Computed values

Task: estimate the DFT-r2SCAN result for AgRbSb2S4 (C2).
Answer: lowest optical phonon at the zone centre (negative if imaginary) -48.35 cm⁻¹

Task: estimate the SevenNet-0 (machine-learned potential) result for TaBiSnBaO6 (Cm).
Answer: lowest optical phonon at the zone centre (negative if imaginary) 71.98 cm⁻¹